GaB₄AsSb₄ (Cm, no. 8) by r²SCAN -> mean atomic volume 19.0 Å^3/atom